## tetragonal hafnium diantimonide (HfSb2) in P4/nmm, tetragonal, after r2SCAN structural relaxation
r2SCAN + Boltzmann transport with a constant relaxation time results
remark: this method missed its lab check on Hall coefficients for a constant mean free path; may not be converged; so anisotropic that a polycrystal's value can lie far from the mean
low-field ordinary Hall constant at 295 K for a field applied along the a direction (positive if hole-like): 0.743 ×10⁻¹⁰ m³/C
ordinary Hall coefficient R0 in the low-field limit (T = 295 K, H ∥ c, negative for electrons): 0.330 ×10⁻¹⁰ m³/C
ordinary Hall effect (OHE) coefficient averaged over orientations at 295 K (weak field, negative for electrons): 0.605 ×10⁻¹⁰ m³/C

## Sc2RuSi2 in C2/m, r2SCAN structure, axes b < c < a
LAK + Boltzmann transport with a constant mean free path results
remark: the same calculation in r2SCAN missed its lab check; a component's sign depends on the scattering that is assumed; so anisotropic that a polycrystal's value can lie far from the mean
ordinary Hall effect (OHE) coefficient averaged over orientations at 295 K (weak field, negative for electrons): 1.81 ×10⁻¹⁰ m³/C

## YPd5Al2 in I4/mmm, r2SCAN structure
LAK + Boltzmann transport with a constant relaxation time results
remark: the same calculation in r2SCAN missed its lab check on Hall coefficients for a constant mean free path; the mean Hall coefficient's sign depends on the scattering that is assumed; so anisotropic that a polycrystal's value can lie far from the mean
low-field ordinary Hall constant at 295 K for a field applied along the a direction (positive if hole-like): -5.75 ×10⁻¹⁰ m³/C
ordinary Hall coefficient R0 in the low-field limit (T = 295 K, H ∥ c, negative for electrons): 0.773 ×10⁻¹⁰ m³/C
ordinary Hall effect (OHE) coefficient averaged over orientations at 295 K (weak field, negative for electrons): -3.57 ×10⁻¹⁰ m³/C

## B2 PdIn, after r2SCAN structural relaxation
r2SCAN + Boltzmann transport with a constant relaxation time results
remark: this method missed its lab check on Hall coefficients for a constant mean free path
weak-field ordinary Hall coefficient at 295 K: 0.458 ×10⁻¹⁰ m³/C

## cubic nickel cadmium nitride Ni3CdN in Pm-3m, cubic, after r2SCAN structural relaxation
PBEsol + Boltzmann transport with a constant mean free path results
remark: the same calculation in r2SCAN missed its lab check; the mean Hall coefficient's sign depends on the scattering that is assumed
weak-field ordinary Hall coefficient at 295 K: 0.587 ×10⁻¹⁰ m³/C

## tetragonal intermetallic Hf2Pt3 in I4/mmm, tetragonal, after r2SCAN structural relaxation
r2SCAN + SOC + Boltzmann transport with a constant mean free path results
remark: the same calculation in r2SCAN missed its lab check; the lattice has imaginary phonons at 295 K in one or more functionals; a component's sign depends on the scattering that is assumed
low-field ordinary Hall constant at 295 K for a field applied along the a direction (positive if hole-like): 0.814 ×10⁻¹⁰ m³/C
ordinary Hall coefficient R0 in the low-field limit (T = 295 K, H ∥ c, negative for electrons): -0.097 ×10⁻¹⁰ m³/C
ordinary Hall effect (OHE) coefficient averaged over orientations at 295 K (weak field, negative for electrons): 0.510 ×10⁻¹⁰ m³/C

## cubic sodium palladium oxide NaPd3O4 in Pm-3n, cubic, after r2SCAN structural relaxation
r2SCAN + Boltzmann transport with a constant mean free path results
remark: this method missed its lab check; the bands' parts of the mean Hall coefficient nearly cancel, so unequal scattering could change even its sign
weak-field ordinary Hall coefficient at 295 K: 0.722 ×10⁻¹⁰ m³/C

## hexagonal Zr5Sb3As in P6_3/mcm, hexagonal, after r2SCAN structural relaxation
HSE06 + Boltzmann transport with a constant relaxation time results
remark: the same calculation in r2SCAN missed its lab check on Hall coefficients for a constant mean free path; a component's sign depends on the scattering that is assumed
low-field ordinary Hall constant at 295 K for a field applied along the a direction (positive if hole-like): -6.06 ×10⁻¹⁰ m³/C
ordinary Hall coefficient R0 in the low-field limit (T = 295 K, H ∥ c, negative for electrons): 0.405 ×10⁻¹⁰ m³/C
ordinary Hall effect (OHE) coefficient averaged over orientations at 295 K (weak field, negative for electrons): -3.91 ×10⁻¹⁰ m³/C

## NiAs-type RhBi in P63/mmc, r2SCAN structure
r2SCAN + Boltzmann transport with a constant mean free path results
remark: this method missed its lab check; the lattice has imaginary phonons at 295 K in one or more functionals; the mean Hall coefficient's sign depends on the scattering that is assumed; the bands' parts of the mean Hall coefficient nearly cancel, so unequal scattering could change even its sign
low-field ordinary Hall constant at 295 K for a field applied along the a direction (positive if hole-like): -0.246 ×10⁻¹⁰ m³/C
ordinary Hall coefficient R0 in the low-field limit (T = 295 K, H ∥ c, negative for electrons): 0.359 ×10⁻¹⁰ m³/C
ordinary Hall effect (OHE) coefficient averaged over orientations at 295 K (weak field, negative for electrons): -0.044 ×10⁻¹⁰ m³/C

## orthorhombic intermetallic Cs5Cd2Tl11 in Amm2, orthorhombic, geometry optimized at the r²SCAN level, axis convention a < c < b
PBEsol + Boltzmann transport with a constant mean free path results
remark: the same calculation in r2SCAN missed its lab check; so anisotropic that a polycrystal's value can lie far from the mean
low-field ordinary Hall constant at 295 K for a field applied along the a direction (positive if hole-like): 44.4 ×10⁻¹⁰ m³/C
ordinary RH (B ∥ b, B → 0, 295 K): 36.7 ×10⁻¹⁰ m³/C
ordinary Hall coefficient R0 in the low-field limit (T = 295 K, H ∥ c, negative for electrons): 24.4 ×10⁻¹⁰ m³/C
ordinary Hall effect (OHE) coefficient averaged over orientations at 295 K (weak field, negative for electrons): 35.2 ×10⁻¹⁰ m³/C

## hexagonal intermetallic Ta6Ga5 in P6_3/mmc, hexagonal, after r2SCAN structural relaxation
LAK + Boltzmann transport with a constant relaxation time results
remark: the same calculation in r2SCAN missed its lab check on Hall coefficients for a constant mean free path
low-field ordinary Hall constant at 295 K for a field applied along the a direction (positive if hole-like): 9.12 ×10⁻¹⁰ m³/C
ordinary Hall coefficient R0 in the low-field limit (T = 295 K, H ∥ c, negative for electrons): 5.51 ×10⁻¹⁰ m³/C
ordinary Hall effect (OHE) coefficient averaged over orientations at 295 K (weak field, negative for electrons): 7.92 ×10⁻¹⁰ m³/C

## Na3AgIn2 in Fd-3m, r2SCAN structure
PBEsol + Boltzmann transport with a constant mean free path results
remark: the same calculation in r2SCAN missed its lab check; may not be converged
weak-field ordinary Hall coefficient at 295 K: 5.17 ×10⁻¹⁰ m³/C

## hexagonal lutetium platinum boride LuPt2B in P6_222, hexagonal, after r2SCAN structural relaxation
HSE06 + Boltzmann transport with a constant mean free path results
remark: the same calculation in r2SCAN missed its lab check; the mean Hall coefficient's sign depends on the scattering that is assumed
low-field ordinary Hall constant at 295 K for a field applied along the a direction (positive if hole-like): 23.4 ×10⁻¹⁰ m³/C
ordinary Hall coefficient R0 in the low-field limit (T = 295 K, H ∥ c, negative for electrons): 29.9 ×10⁻¹⁰ m³/C
ordinary Hall effect (OHE) coefficient averaged over orientations at 295 K (weak field, negative for electrons): 25.6 ×10⁻¹⁰ m³/C

## NaTl in Fd-3m, r2SCAN structure
HSE06 + Boltzmann transport with a constant mean free path results
remark: the same calculation in r2SCAN missed its lab check; the lattice has imaginary phonons at 295 K in one or more functionals
weak-field ordinary Hall coefficient at 295 K: -7.84 ×10⁻¹⁰ m³/C

## orthorhombic intermetallic CaPtCd in Pnma, orthorhombic, r²SCAN geometry, b < a < c setting
r2SCAN + SOC + Boltzmann transport with a constant relaxation time results
remark: the same calculation in r2SCAN missed its lab check on Hall coefficients for a constant mean free path
low-field ordinary Hall constant at 295 K for a field applied along the a direction (positive if hole-like): 0.521 ×10⁻¹⁰ m³/C
ordinary RH (B ∥ b, B → 0, 295 K): -1.96 ×10⁻¹⁰ m³/C
ordinary Hall coefficient R0 in the low-field limit (T = 295 K, H ∥ c, negative for electrons): 0.821 ×10⁻¹⁰ m³/C
ordinary Hall effect (OHE) coefficient averaged over orientations at 295 K (weak field, negative for electrons): -0.206 ×10⁻¹⁰ m³/C

## LaRh3 in P63/mmc, r2SCAN structure
r2SCAN + SOC + Boltzmann transport with a constant relaxation time results
remark: the same calculation in r2SCAN missed its lab check on Hall coefficients for a constant mean free path
low-field ordinary Hall constant at 295 K for a field applied along the a direction (positive if hole-like): -2.48 ×10⁻¹⁰ m³/C
ordinary Hall coefficient R0 in the low-field limit (T = 295 K, H ∥ c, negative for electrons): 1.82 ×10⁻¹⁰ m³/C
ordinary Hall effect (OHE) coefficient averaged over orientations at 295 K (weak field, negative for electrons): -1.05 ×10⁻¹⁰ m³/C

## tetragonal potassium copper sulfide KCu4S3 in P4/mmm, tetragonal, after r2SCAN structural relaxation
PBEsol + Boltzmann transport with a constant relaxation time results
remark: the same calculation in r2SCAN missed its lab check on Hall coefficients for a constant mean free path; so anisotropic that a polycrystal's value can lie far from the mean
low-field ordinary Hall constant at 295 K for a field applied along the a direction (positive if hole-like): 10.5 ×10⁻¹⁰ m³/C
ordinary Hall coefficient R0 in the low-field limit (T = 295 K, H ∥ c, negative for electrons): 2.32 ×10⁻¹⁰ m³/C
ordinary Hall effect (OHE) coefficient averaged over orientations at 295 K (weak field, negative for electrons): 7.74 ×10⁻¹⁰ m³/C

## hafnium tin carbide MAX phase, after r2SCAN structural relaxation
LAK + Boltzmann transport with a constant mean free path results
remark: the same calculation in r2SCAN missed its lab check
low-field ordinary Hall constant at 295 K for a field applied along the a direction (positive if hole-like): -1.21 ×10⁻¹⁰ m³/C
ordinary Hall coefficient R0 in the low-field limit (T = 295 K, H ∥ c, negative for electrons): -1.30 ×10⁻¹⁰ m³/C
ordinary Hall effect (OHE) coefficient averaged over orientations at 295 K (weak field, negative for electrons): -1.24 ×10⁻¹⁰ m³/C

## cubic intermetallic HfSn in P2_13, cubic, after r2SCAN structural relaxation
LAK + Boltzmann transport with a constant mean free path results
remark: the same calculation in r2SCAN missed its lab check; the lattice has imaginary phonons at 295 K in one or more functionals
weak-field ordinary Hall coefficient at 295 K: 1.52 ×10⁻¹⁰ m³/C

## rhombohedral intermetallic ZrTi2Ni9 in R-3m, rhombohedral, after r2SCAN structural relaxation
HSE06 + Boltzmann transport with a constant relaxation time results
remark: the same calculation in r2SCAN missed its lab check on Hall coefficients for a constant mean free path; the mean Hall coefficient's sign depends on the scattering that is assumed; so anisotropic that a polycrystal's value can lie far from the mean
low-field ordinary Hall constant at 295 K for a field applied along the a direction (positive if hole-like): -0.488 ×10⁻¹⁰ m³/C
ordinary Hall coefficient R0 in the low-field limit (T = 295 K, H ∥ c, negative for electrons): 35.7 ×10⁻¹⁰ m³/C
ordinary Hall effect (OHE) coefficient averaged over orientations at 295 K (weak field, negative for electrons): 11.6 ×10⁻¹⁰ m³/C

## tetragonal intermetallic Hf2Au in I4/mmm, tetragonal
r2SCAN + Boltzmann transport with electron-phonon scattering results
remark: this method missed its lab check on Hall coefficients for a constant mean free path
low-field ordinary Hall constant at 295 K for a field applied along the a direction (positive if hole-like): 15.9 ×10⁻¹⁰ m³/C
ordinary Hall coefficient R0 in the low-field limit (T = 295 K, H ∥ c, negative for electrons): 2.40 ×10⁻¹⁰ m³/C
ordinary Hall effect (OHE) coefficient averaged over orientations at 295 K (weak field, negative for electrons): 11.4 ×10⁻¹⁰ m³/C
295 K Hall mobility calculated from directional means (phonon scattering only): 54 cm2/V·s

## eta-phase (Nb3Ni2Si), after r2SCAN structural relaxation
LAK + Boltzmann transport with a constant mean free path results
remark: the same calculation in r2SCAN missed its lab check; may not be converged
weak-field ordinary Hall coefficient at 295 K: -6.37 ×10⁻¹⁰ m³/C

## CaCu5-type YCu5 in P6/mmm, hexagonal, after r2SCAN structural relaxation
HSE06 + Boltzmann transport with a constant relaxation time results
remark: the same calculation in r2SCAN missed its lab check on Hall coefficients for a constant mean free path; so anisotropic that a polycrystal's value can lie far from the mean
low-field ordinary Hall constant at 295 K for a field applied along the a direction (positive if hole-like): -1.18 ×10⁻¹⁰ m³/C
ordinary Hall coefficient R0 in the low-field limit (T = 295 K, H ∥ c, negative for electrons): -4.88 ×10⁻¹⁰ m³/C
ordinary Hall effect (OHE) coefficient averaged over orientations at 295 K (weak field, negative for electrons): -2.42 ×10⁻¹⁰ m³/C

## tetragonal intermetallic PtHg2 in P4/mmm, tetragonal
r2SCAN + Boltzmann transport with electron-phonon scattering results
remark: this method missed its lab check on Hall coefficients for a constant mean free path; the lattice has imaginary phonons at 295 K in one or more functionals
low-field ordinary Hall constant at 295 K for a field applied along the a direction (positive if hole-like): -1.11 ×10⁻¹⁰ m³/C
ordinary Hall coefficient R0 in the low-field limit (T = 295 K, H ∥ c, negative for electrons): 0.375 ×10⁻¹⁰ m³/C
ordinary Hall effect (OHE) coefficient averaged over orientations at 295 K (weak field, negative for electrons): -0.613 ×10⁻¹⁰ m³/C
295 K Hall mobility calculated from directional means (phonon scattering only): 6.4 cm2/V·s

## rhombohedral ordered Na0.5Li2.5Sn2 in R3m, rhombohedral, after r2SCAN structural relaxation
HSE06 + Boltzmann transport with a constant mean free path results
remark: the same calculation in r2SCAN missed its lab check
low-field ordinary Hall constant at 295 K for a field applied along the a direction (positive if hole-like): -13.3 ×10⁻¹⁰ m³/C
ordinary Hall coefficient R0 in the low-field limit (T = 295 K, H ∥ c, negative for electrons): -4.43 ×10⁻¹⁰ m³/C
ordinary Hall effect (OHE) coefficient averaged over orientations at 295 K (weak field, negative for electrons): -10.3 ×10⁻¹⁰ m³/C

## tetragonal intermetallic Y5Ni2Bi in I4/mcm, tetragonal, after r2SCAN structural relaxation
HSE06 + Boltzmann transport with a constant mean free path results
remark: the same calculation in r2SCAN missed its lab check
low-field ordinary Hall constant at 295 K for a field applied along the a direction (positive if hole-like): 2.21 ×10⁻¹⁰ m³/C
ordinary Hall coefficient R0 in the low-field limit (T = 295 K, H ∥ c, negative for electrons): -6.24 ×10⁻¹⁰ m³/C
ordinary Hall effect (OHE) coefficient averaged over orientations at 295 K (weak field, negative for electrons): -0.605 ×10⁻¹⁰ m³/C

## orthorhombic hafnium nickel germanide Hf3Ni4Ge4 in Immm, orthorhombic, crystal structure from r²SCAN, cell edges a, b, c in order of increasing length
r2SCAN + Boltzmann transport with a constant relaxation time results
remark: this method missed its lab check on Hall coefficients for a constant mean free path; so anisotropic that a polycrystal's value can lie far from the mean
low-field ordinary Hall constant at 295 K for a field applied along the a direction (positive if hole-like): 39.0 ×10⁻¹⁰ m³/C
ordinary RH (B ∥ b, B → 0, 295 K): -0.253 ×10⁻¹⁰ m³/C
ordinary Hall coefficient R0 in the low-field limit (T = 295 K, H ∥ c, negative for electrons): 48.1 ×10⁻¹⁰ m³/C
ordinary Hall effect (OHE) coefficient averaged over orientations at 295 K (weak field, negative for electrons): 28.9 ×10⁻¹⁰ m³/C

## LiAu3 in Pm-3m, r2SCAN structure
r2SCAN + Boltzmann transport with a constant mean free path results
remark: this method missed its lab check; the mean Hall coefficient's sign depends on the scattering that is assumed; the bands' parts of the mean Hall coefficient nearly cancel, so unequal scattering could change even its sign
weak-field ordinary Hall coefficient at 295 K: -0.478 ×10⁻¹⁰ m³/C

## Re3Ge7 in Cmcm, r2SCAN structure, axes a < b < c
r2SCAN + SOC + Boltzmann transport with a constant mean free path results
remark: the same calculation in r2SCAN missed its lab check; so anisotropic that a polycrystal's value can lie far from the mean
low-field ordinary Hall constant at 295 K for a field applied along the a direction (positive if hole-like): -50.2 ×10⁻¹⁰ m³/C
ordinary RH (B ∥ b, B → 0, 295 K): -7.79 ×10⁻¹⁰ m³/C
ordinary Hall coefficient R0 in the low-field limit (T = 295 K, H ∥ c, negative for electrons): -4.40 ×10⁻¹⁰ m³/C
ordinary Hall effect (OHE) coefficient averaged over orientations at 295 K (weak field, negative for electrons): -20.8 ×10⁻¹⁰ m³/C

## Ta6S in P-1, r2SCAN structure, axes a < c < b
r2SCAN + SOC + Boltzmann transport with a constant mean free path results
remark: the same calculation in r2SCAN missed its lab check; the mean Hall coefficient's sign depends on the scattering that is assumed
ordinary Hall effect (OHE) coefficient averaged over orientations at 295 K (weak field, negative for electrons): 4.47 ×10⁻¹⁰ m³/C

## hexagonal intermetallic RbAu5 in P6/mmm, hexagonal, after r2SCAN structural relaxation
PBEsol + Boltzmann transport with a constant relaxation time results
remark: the same calculation in r2SCAN missed its lab check on Hall coefficients for a constant mean free path; a component's sign depends on the scattering that is assumed
low-field ordinary Hall constant at 295 K for a field applied along the a direction (positive if hole-like): 0.986 ×10⁻¹⁰ m³/C
ordinary Hall coefficient R0 in the low-field limit (T = 295 K, H ∥ c, negative for electrons): -2.09 ×10⁻¹⁰ m³/C
ordinary Hall effect (OHE) coefficient averaged over orientations at 295 K (weak field, negative for electrons): -0.039 ×10⁻¹⁰ m³/C

## tetragonal intermetallic Zr2Al in I4/mcm, tetragonal, after r2SCAN structural relaxation
r2SCAN + SOC + Boltzmann transport with a constant mean free path results
remark: the same calculation in r2SCAN missed its lab check
low-field ordinary Hall constant at 295 K for a field applied along the a direction (positive if hole-like): 0.651 ×10⁻¹⁰ m³/C
ordinary Hall coefficient R0 in the low-field limit (T = 295 K, H ∥ c, negative for electrons): 3.38 ×10⁻¹⁰ m³/C
ordinary Hall effect (OHE) coefficient averaged over orientations at 295 K (weak field, negative for electrons): 1.56 ×10⁻¹⁰ m³/C